DFT results

We ran r2SCAN-D4//ωB97X-D3(BJ) on the gas-phase dissociative ionization e⁻ + ZnMe(nBu) → Zn(nBu) + CH3⁺ + 2 e⁻ (remark: not checked against measurements) and found that its thermochemical reaction threshold ΔE(0 K) is 13.04 eV.
When a Ga atom (bonded to 3 C, and to O of the surface) of intact adsorbed GaEt3 on a-HfO2 functionalized with OH at 6.7 groups/nm² (adsorbed at an areal density of 0.84/nm²) is calculated with r2SCAN on r2SCAN+rVV10 geometries (remark: one small patch, and a learned potential made the glass), the Bader atomic charge q(Ga) in the electronic ground state is 1.32 e, the Bader charge on core-ionised Ga, counting the hole's positive charge is 1.58 e and the change in adsorbate Bader electron population from the ground state to the core-hole state (overestimates electron transfer) is 0.14.
We ran ωB97M-V/C-PCM//B3LYP-D4 on the aqueous cleavage of the Si-O bond of Si(CH3)2(OSi(CH3)3)-OSi(CH3)3 by OH⁻ (associative pathway, 3 additional explicit waters, etchant concentration 1 mol/L) (remark: this method missed its lab check) and found that its free energy of the pre-reaction complex with respect to the isolated reactants at 25 °C is 39.3 kJ mol⁻¹, its ΔG(separated reactants → intermediate adduct) at 25 °C is 81.8 kJ mol⁻¹, its ΔG of TS2 vs. separated reactants (Si–O cleavage, 25 °C) is 89.0 kJ mol⁻¹ and its free energy of the product complex with respect to the isolated reactants at 25 °C is 15.9 kJ mol⁻¹.
We ran rev-vdW-DF2 on SiHCl* dissociation to SiCl* + H* at the (211) surface of rhodium (remark: not checked against measurements) and found that its ΔE of reaction with adsorbates at infinite separation is -1.23 eV.
We ran transition-state theory on HSE06-D3(BJ)//r2SCAN+rVV10 on the reaction O-H* + HfCp2Cl2 → O-Hf(C5H5)Cl2* + CpH (HfCp2Cl2 = dichlorobis(cyclopentadienyl)hafnium) at a full inhibitor layer of bis(dimethylamino)dimethylsilane (bound by SiMe2(NMe2)2 + H* → SiC4H12N* + C2H7N; 2.1 per nm²), less one molecule per cell, on amorphous SiO2 with 4.1 OH per 100 Å² of surface (10 Pa gas pressure, 1.45 nm² cell) (remark: not checked against measurements; one patch of a glass that a learned potential made; the reference layer relaxed to a lower form; the slab has a lower form; with estimated vibrations) and found that its log10 of the net rate per site in s⁻¹ at 150 °C, for this reaction in the absence of competing ones is -8.6, its log10 of the net rate per site in s⁻¹ at 250 °C, for this reaction in the absence of competing ones is -7.3 and its log10 of the net rate per site in s⁻¹ at 350 °C, for this reaction in the absence of competing ones is -6.3.
We ran PBEsol on Ge on Cu's site next to a vacancy of Cu in Cu in Fm-3m (in the lowest form on its migration path) (remark: a rival form or path lies close; this method missed its lab check) and found that its isotropic elastic dipole (positive for lattice expansion) is -1.1 eV.
When the N-decorated bcc Mo Σ3(110) twist GB (Γ = 1/0.84 atoms/nm²) is calculated with RPBE (remark: only its sign in r2SCAN was checked against measurements), the Rice-Wang change in cleavage work per impurity atom (negative when embrittling), impurity at its minimum-energy site on either cleaved surface is -1.19 eV.
We ran HSE06 on vacancy-assisted diffusion of substitutional O on N sites in wurtzite aluminum nitride in P6_3mc (path: the lowest for long-range travel within one plane, charge +2) (remark: the pair may not be bound; a rival form or path lies close; not checked against measurements) and found that its lowest principal value of the migration dipole tensor, P_saddle − ⟨P_ground⟩ with the ground state averaged over its orientations (positive when it dilates the lattice) is -4.1 eV, its intermediate principal value of the saddle-point elastic dipole tensor relative to the orientation-averaged ground state (positive = expansive) is 1.2 eV and its largest principal value of the saddle-point elastic dipole tensor relative to the orientationally averaged ground-state dipole tensor (positive for lattice expansion) is 11.7 eV.
We ran rev-vdW-DF2 on the cyclic adsorbate CH(SiI3)CHCHCHCH on the silicon-terminated (011) facet of RhSi (MnP-type phase, lattice constants b < a < c) and found that its ΔZPVE on adsorption is 0.01 eV, its q_Bader(ads) is -1.16 e, its work function shift on adsorption at 1 adsorbate per 1.58 nm² is -0.18 eV and its highest-frequency harmonic mode of the adsorbate is 3105 cm-1.
We ran ωB97X-D3(BJ) on gaseous NiCl2(cod)⁻ (doublet, anion of: dichloro(1,5-cyclooctadiene)nickel) and found that its central atom–ligand distance d(Ni–Cl) is 2.321 Å, its shortest centre–ligand Ni–C bond distance is 2.118 Å, its maximum centre-to-ligand Ni–C distance is 2.176 Å, its Cl–Ni–Cl angle is 113 degrees and its Cl-Ni-cod angle is 124 degrees.
We ran PBE0-D3(BJ)//ωB97X-D3(BJ) on electron-impact cracking of TaFCl4 gas to TaCl4⁺ + F + 2e⁻ (remark: not checked against measurements) and found that its thermochemical reaction threshold ΔE(0 K) is 12.37 eV.
When the dissociation of SiHN(C(CH3)(NCH3))(CH3)* into Me-amd* and SiH* on Ni/Si-terminated NiSi(111) (Me-amd: N,N'-dimethylacetamidinate) is calculated with rev-vdW-DF2 (remark: not checked against measurements; the surface itself rearranges), the ΔE of reaction with adsorbates at infinite separation is -0.72 eV.
When Al_Ca-V_Ca pair in CaAl4 in I4/mmm is calculated with RPBE (remark: not checked against measurements), the E_bind for Ca vacancy and Al on Ca's site (> 0 is attractive) is -0.02 eV.
When an O atom (neighbours Zn at 1.95 Å (which has 4 O), Ga at 1.96 Å (4 O), In at 2.11 Å (5 O), In at 2.26 Å (6 O); 2.46 Å from the defect) at interstitial H (charge -1; as H on metal; nearest metals Ga at 1.6 Å, Ga at 1.8 Å, Ga at 2.6 Å, Zn at 2.7 Å and Zn at 3.4 Å) in reduced-density amorphous InGaZnO4 (ρ = 5.24 g cm⁻³) is calculated with r²SCAN (remark: such values missed their lab check; a learned potential made the glass; usually not the lowest form at this charge), the ¹⁷O quadrupolar coupling constant C_Q is 3.46 MHz and the η (EFG) is 0.24.
When a single gas-phase pair of neutral Br and Rb atoms (lowest state found, classical two-body scattering using the repulsive portion of V(R), COM collision energy) is calculated with scalar-relativistic ωB97M-V (remark: not checked against measurements), the momentum-transfer cross section at 100 eV is 4.95 Å², the momentum-transfer cross section at 300 eV is 2.91 Å², the momentum-transfer cross section at 1000 eV is 1.50 Å² and the momentum-transfer cross section at 3000 eV is 0.788 Å².
We ran r2SCAN+rVV10//rev-vdW-DF2 on solid Ni(C7H14NS2)2 (C7H14NS2 has SMILES CCCN(CCC)C(=S)[S-]) (ordered model of a disordered molecular solid, P-1 symmetry, primitive-cell Z = 2) (remark: the same calculation in rev-vdW-DF2 missed its lab check on differences between like compounds; melting and decomposition are ignored; a very soft mode may overstate the entropy and pressure) and found that its log10 of the vapor pressure in Pa at 25 °C is -11.9, its log10 of the vapor pressure in Pa at 200 °C is -0.1, its log10 of the vapor pressure in Pa at 250 °C is 1.8, its log10 of the vapor pressure in Pa at 300 °C is 3.4 and its temperature for a sublimation pressure of 1 Torr is 533 K.
When the reaction Si-O + NH3 → Si-NH2 + H-O of one molecule with one Si-O bond in Si2N2O with an amorphous structure (for one representative 1.64 Å Si–O bond, attacked Si coordinated by 1 O and 3 N, leaving O by 2 Si, Si–O–Si angle 114°) is calculated with PBE0-D3(BJ) on r2SCAN+rVV10 geometries (remark: not checked against measurements; a learned potential made the glass; other bonds change too), the relative energy ΔE of the reactant complex (free gas + empty glass = 0) is 0.20 eV.
We ran r2SCAN+rVV10 on the reaction O-H* + ZrCp(NMe2)3 → O-Zr(C5H5)(NMe2)2* + HNMe2 (first ligand exchange) on amorphous Ta2O5 with 4.7 OH per nm² (1.27 nm² cell) (remark: one patch of a glass that a learned potential made) and found that its Zr-O bond length of the newly formed bond in the product is 2.05 Å.
We ran rev-vdW-DF2//r2SCAN+rVV10 on the reaction Ru(tmm)(CO)3 → Ru(tmm)(CO)2* + CO* (Ru(tmm)(CO)3 = tricarbonyl(trimethylenemethane)ruthenium) at a full inhibitor layer of ethanol (bound by EtOH → C2H5O* + ½ H2; 5.4 per nm²) on bare Co(0001) (1.47 nm² cell) (remark: not checked against measurements; from a constrained structure, not a true saddle; the inhibitors move aside, over an unknown barrier; the top may be a constrained point on the way into the layer) and found that its E_TS relative to the separated reactants is 1.64 eV and its change in transition-state energy on inhibition, inhibited minus uninhibited, most favourable site on each surface is 4.04 eV.
When a single gas-phase pair of neutral Y and Xe atoms (lowest-energy spin-unrestricted solution found) is calculated with scalar-relativistic r2SCAN, the number of spin-up minus spin-down electrons with the atoms 1.4 Å apart is 3, the number of spin-up minus spin-down electrons with the atoms 1.5 Å apart is 3, the number of spin-up minus spin-down electrons with the atoms 1.6 Å apart is 1, the number of spin-up minus spin-down electrons with the atoms 1.8 Å apart is 1 and the number of spin-up minus spin-down electrons with the atoms 2 Å apart is 1.
When CH2C(O)CHCC(CC)CC* → CH2C(O)CHCC(C)CC* + C* on Ru(10-11) is calculated with harmonic transition-state theory on rev-vdW-DF2 (remark: this method missed its lab check on barriers), the lg(k_fwd/s⁻¹) at 200 °C is 3.0, the lg(k_fwd/s⁻¹) at 300 °C is 4.8, the lg(k_fwd/s⁻¹) at 400 °C is 6.0 and the log10 of the backward rate constant in site⁻¹ s⁻¹ at 300 °C and unit coverages is -2.0.
When the reaction Ge (second layer) + Si (top layer) → Ge (top layer) + Si (second layer) (direct exchange between the top two layers; the two bonded atoms swap places directly, with no adatom or vacancy to help) on Cl-covered Si(001)-2×1, strained by +3.0% in its plane (2.51 nm² cell) is calculated with r2SCAN+rVV10, the ZPVE correction to the activation barrier is -0.05 eV and the ZPE correction to the reaction energy is 0.00 eV.
We ran transition-state theory on optB88-vdW//r2SCAN+rVV10 on HfI4 adsorbed on OH-terminated a-MoO3 (4.1 OH/nm²) as a model for molybdenum native oxide (in-plane cell area 1.46 nm²) (remark: not checked against measurements; includes a rearrangement of the surface; one patch of a glass that a learned potential made) and found that its Arrhenius activation energy of molecular desorption at 250 °C is 1.42 eV, its log10(k_des/s⁻¹) for molecular desorption at 150 °C is 1.2, its log10(k_des/s⁻¹) for molecular desorption at 250 °C is 4.5, its log10(k_des/s⁻¹) for molecular desorption at 350 °C is 6.7 and its log10(k_des/s⁻¹) for molecular desorption at 450 °C is 8.2.
We ran LAK on CaHgSn in P63mc (r2SCAN structure) and found that its ρ₀λ product along a (constant mean free path approximation) is 86.9 ×10⁻¹⁶ Ω m², its ρ₀λ product along c (constant mean free path approximation) is 204 ×10⁻¹⁶ Ω m² and its ρ_0λ from the directionally averaged conductivity in the constant-mean-free-path approximation is 107 ×10⁻¹⁶ Ω m².
When the etch step (*Si)2(*SiCl)Si• + CH2F2(g) → (*Si)2(*SiCl)SiF + CH2F(g) (the dangling bond taking F from CH2F2) on dimerized Si(100)-(2×1) with one terminal Si-Cl bond per dimer atom (A_cell = 1.18 nm²) is calculated with transition-state theory on rev-vdW-DF2//r2SCAN+rVV10 (remark: r2SCAN+rVV10 missed its lab check on barriers; semilocal DFT tends to lower or remove radicals' barriers), the log10 reaction rate (s⁻¹ per free site, from gas, 1 Torr, 25 °C) is -3.5, the log10 reaction rate (s⁻¹ per free site, from gas, 1 Torr, 250 °C) is -0.6, the log10 reaction rate (s⁻¹ per free site, from gas, 1 Torr, 600 °C) is 1.2, the log10 of the rate constant in s⁻¹ for reaction from the adsorbed state at 25 °C is 4.0 and the log10 of the rate constant in s⁻¹ for reaction from the adsorbed state at 250 °C is 7.8.
When a-InGaZnO (In:Ga:Zn = 2:1:2) with one O atom replaced by Cl (O site originally coordinated by Zn (1.98 Å) and two In (2.08 and 2.09 Å)) is calculated with HISS (remark: a learned potential made the glass; not checked against measurements; one site in one model), the reaction energy for filling the oxygen vacancy with ½Cl2 (charge state 0 → +1, Fermi level at the CBM, negative if favorable) is -1.79 eV and the reaction energy for filling the oxygen vacancy with ½Cl2 (charge state +2 → +1, Fermi level at the CBM, negative if favorable) is -2.46 eV.
We ran scalar-relativistic r2SCAN on a single gas-phase pair of neutral Au and Tl atoms (lowest-energy state found, classical scattering from the repulsive branch, Au incident on Tl at rest, as a function of laboratory energy) (remark: not checked against measurements) and found that its cross-section for nuclear stopping at an energy of 196 eV is 607 eV Å², its cross-section for nuclear stopping at an energy of 589 eV is 1210 eV Å², its cross-section for nuclear stopping at an energy of 1964 eV is 2370 eV Å² and its cross-section for nuclear stopping at an energy of 5891 eV is 4110 eV Å².
We ran RPBE ΔSCF on r2SCAN+rVV10 geometries on an O atom (bonded to C, and to Ru of the surface; one of 2 alike) of intact adsorbed CO2 on bare RuAl(110) (coverage 1.00 per nm²) (remark: not checked against measurements) and found that its ΔBE(O 1s) vs. O bonded to C in CO2(g) (adsorbate-free surface work function Φ added) is -5.92 eV.
When an O atom (bonded to 1 In and 2 Ga; 3.16 Å from the defect) at an O vacancy (charge 0; the missing O was bonded to 2 In and 1 Ga; nearest metals Ga at 1.6 Å, In at 1.9 Å, In at 2.4 Å, Ga at 3.0 Å and Ga at 3.4 Å) in amorphous In-Ga oxide (In:Ga = 1:2) is calculated with LAK on r2SCAN geometries (remark: such values missed their lab check; a learned potential made the glass), the ¹⁷O quadrupolar coupling constant C_Q is 4.59 MHz.
We ran r2SCAN+rVV10 on wurtzite-structure Al0.75Sc0.25N with 8.33% of its cation sites occupied by B (film orientation (0001), -1% biaxial strain, Al32Sc12B4N48 simulation cell, one quasi-random structure) (remark: the same calculation in HSE06 missed its lab check) and found that its computed E_gap (counting any defect levels) is 2.65 eV.
We ran ωB97M-V/SMD//B3LYP-D4 with no outer waters on aqueous [Ni(C2H7NO)2(H2O)2]²⁺ (octahedral, triplet, ligand bound by 2 alcohol OH and 2 amine N, protonated at coordinated alcohol O ×2; ligand, in any protonation state: ethanolamine) and found that its IAO partial charge of Ni is 1.34 e, its mean intrinsic atomic orbital charge per ethanolamine ligand is 0.24 e, its average intrinsic atomic orbital (IAO) charge per coordinated water molecule is 0.09 e, its IAO charge on the most positive H is 0.433 e and its net spin population (α − β) on Ni is 1.74.
When an F atom (bonded to Mo; 2.7 Å above the adsorbate-free surface's top heavy atom) of intact adsorbed MoF6 on clean TiN(100) surface (adsorbed at an areal density of 0.86/nm²) is calculated with r2SCAN ΔSCF on r2SCAN+rVV10 geometries (remark: not checked against measurements), the ΔBE(F 1s) vs. F bonded to Mo in MoF6(g) (adsorbate-free surface work function Φ added) is -7.14 eV, the ΔBE_initial(F 1s) vs. F bonded to Mo in MoF6(g), with Φ of the adsorbate-free surface added is -4.66 eV and the screening term in ΔE_B(F 1s) relative to Mo-bound F in MoF6(g), with the adsorbate-free work function φ added to the Fermi-referenced E_B is -2.48 eV.